Computed values

Compound & Symmetry & Case & experiment & Theory & Remark & Energy of formation [eV per atom] \\
\hline
Hf5 N6 Ti1 & C2/m, No. 12 & - & - & LDA & doubtful: it includes the strain energy of another functional's geometry & -2.40 \\
VO₂(B) & C2/m, No. 12 & - & VO2 (P21/c): formation enthalpy = -713 kJ/mol (298 K) & GGA-PBEsol & - & -2.47 \\
Ga4Se3S & - & sheet & - & PBE+D3(BJ) & doubtful: it includes the strain energy of another functional's geometry & -0.55 \\
Bi1 Ga1 In2 Sb2 & Imm2, No. 44 & - & - & WC & - & -0.03 \\
Co1 Pt1 S1 Se1 & P6̄m2, No. 187 & - & - & MACE-MPA-0 (machine-learned potential) & not the ground state & -0.04 \\
Ce2 In1 O6 Ru1 & P4/mmm, No. 123 & - & - & LDA & doubtful: it includes the strain energy of another functional's geometry & -2.29 \\
Hf1 S4 Sn1 & P4̄m2, No. 115 & - & - & MACE-MPA-0 (machine-learned potential) & - & -0.74 \\
ordered Cd₀.₅Mg₀.₅ & P6̄m2, No. 187 & - & MgCd (B19, Pmma): formation enthalpy = -16.3 kJ/mol & PET-OMat-S (machine-learned potential) & - & -0.07 \\
Co3Pd3In2Sn2 & Pmm2 & - & - & revPBE & doubtful: it includes the strain energy of another functional's geometry & 0.02 \\
MgZnW2O8 & P2 & - & - & GGA-PBE & - & -2.23 \\
ordered Al₀.₅InGa₀.₅O₃ & R3, No. 146 & - & - & MACE-MPA-0 (machine-learned potential) & - & -2.09 \\
ordered NaTa₀.₅Nb₀.₅O₃ & Pmm2, No. 25 & - & - & WC & doubtful: it includes the strain energy of another functional's geometry & -2.77 \\
Ge2 Hf1 O8 Si1 & Pmmm, No. 47 & - & - & GGA-PBE & - & -2.15 \\
B2 Fe1 Pt1 & Amm2, No. 38 & - & - & LDA & doubtful & -0.18 \\
CsBrF6 & R-3 & - & - & GGA-PBE & doubtful: it includes the strain energy of another functional's geometry & -1.59 \\
C1 N1 Nb1 Zr1 & P4/mmm, No. 123 & - & - & PET-OMAD-S (machine-learned potential) & - & -1.16 \\
NbTi3O8 & C222 & - & - & GGA-PBEsol & doubtful: it includes the strain energy of another functional's geometry & -3.02 \\
HfSi5Ge6 & Cm & - & - & WC & - & 0.16 \\
Fe4 Pd1 & I4/mmm, No. 139 & - & - & PET-OMat-S (machine-learned potential) & - & 0.02 \\
AlGa2Sb3Te9 & - & sheet & - & GGA-PBEsol & - & -0.14 \\
TaV2MoO6 & R3 & - & - & GGA-PBEsol & doubtful: it includes the strain energy of another functional's geometry & -2.39 \\
MgAl2N2F2 & F-43m & - & - & r²SCAN & - & -1.96 \\
rock-salt PbS & - & - & formation enthalpy = -98.3 kJ/mol (galena, 298.15 K) & GGA-PBE & - & -0.55 \\
Nb1 S2 Se4 Ti2 & P3m1, No. 156 & - & - & LDA & doubtful: it includes the strain energy of another functional's geometry & -1.15 \\